formula	space group	case	theory	remark	result
trigonal Al2WO6	P-31m, trigonal	(0001) in-plane biaxial strain of -3.6%	DFT-r2SCAN	-	energy relative to the unstrained structure 40.55 meV per atom; half-trace of the in-plane stress tensor (compression negative) -20.25 GPa
tetragonal Ta3Mo2Co	P4/mmm, tetragonal	-	HSE12	without LO-TO splitting	highest phonon wavenumber at q = 0 (without LO–TO splitting) 268 1/cm
tetragonal ordered Ba2Sb0.5P0.5	P4/mmm, tetragonal	-	DFT-r2SCAN	-	atomic volume 42.0 A^3/atom
orthorhombic W6MoRh	Cmmm, orthorhombic	-	r²SCAN+SOC	-	formation enthalpy 0.12 eV per atom
beta-MoSi2	P6222	-1.2% biaxial strain in the (10-10) plane	PET-OMat-S+D3(BJ) (machine-learned potential)	-	energy relative to the unstrained structure 5.986 meV per atom; half-trace of the in-plane stress tensor (compression negative) -6.298 GPa
AlB2-type NbB2	-	-	DFT (LDA)	-	bulk elastic modulus 314 GPa
tetragonal TiAg2Au	I4/mmm, tetragonal	-	EAM (force field)	-	bulk elastic modulus 124 GPa
orthorhombic Ti2NbAl3	Cmmm, orthorhombic	-	rev-vdW-DF2	-	formation enthalpy -0.39 eV per atom
rhombohedral HfSn2S6	R-3, rhombohedral	under 1 GPa	DD-r²SCANH	-	computed VBM–CBM gap 1.65 eV
orthorhombic CaCdZn2S4	Amm2, orthorhombic	-	DFT-HSE06	-	computed VBM–CBM gap 2.63 eV
rhombohedral LiTi2C	R3m, rhombohedral	-	PET-OMat-S (machine-learned potential)	-	elastic stiffness coefficient c44 7.37 GPa; ν_H 0.299
tetragonal ordered W0.5Mo0.5Pt2	P4/mmm, tetragonal	-	SevenNet-l3i5 (machine-learned potential)	-	frequency of the lowest Γ-point optical mode (negative values denote imaginary frequencies) 42.07 1/cm
hexagonal Hf3N	P6_322, hexagonal	-	HSEsol	-	atomic volume 17.1 A^3/atom
Ta2WSiC4	P3m1	+0.8% biaxial strain in the (0001) plane	DFT-HSE06	-	electronic density of states near the Fermi level (within about 0.2 eV) 0.367 states/eV per atom; energy relative to the unstrained structure 1.668 meV per atom; half-trace of the in-plane stress tensor (compression negative) 2.697 GPa
monoclinic Ti3NbAl4	C2/m, monoclinic	-	PET-OMAD-S (machine-learned potential)	-	atomic volume 15.9 A^3/atom
orthorhombic CaLaSi2	Amm2, orthorhombic	-	DFT-HSE06	-	bulk elastic modulus 65 GPa
Cu3Sn2Pb	R32	-	DFT-PBEsol	without LO-TO splitting	highest phonon wavenumber at q = 0 (without LO–TO splitting) 219 1/cm
orthorhombic Ir6Zn3ZrAl2	Immm, orthorhombic	(100) biaxial strain, ε_∥ = +1.5%, ε_⊥ = 0	DFT-HSE06	-	electronic density of states near the Fermi level (within about 0.4 eV) 0.181 states/eV per atom; energy relative to the unstrained structure 10.52 meV per atom; half-trace of the in-plane stress tensor (compression negative) 7.631 GPa
tetragonal CdBeSe2	I-42d, tetragonal	-	DFT-PBEsol	-	bulk elastic modulus 64 GPa
tetragonal NaCa2SbO	P4/mmm, tetragonal	using the NaCa2AsO cell parameters	DFT-r2SCAN	-	computed minimum vertical band gap 0.754 eV
tetragonal CaSnAs2	I-42d, tetragonal	-	PET-OMat-S (machine-learned potential)	without LO-TO splitting	highest phonon wavenumber at q = 0 (without LO–TO splitting) 223 1/cm
cubic BaSiF6	Fm-3m, cubic	(001) in-plane biaxial strain of +3%	DFT-PBEsol	-	energy relative to the unstrained structure 12.16 meV per atom; half-trace of the in-plane stress tensor (compression negative) 2.997 GPa
triclinic Cd2Hg4Se3S3	P1, triclinic	-	HISS+SOC	-	computed minimum vertical band gap 1.031 eV
rhombohedral PbCdSTe	R3m, rhombohedral	-	DFT-r2SCAN	without LO-TO splitting	highest phonon wavenumber at q = 0 (without LO–TO splitting) 229 1/cm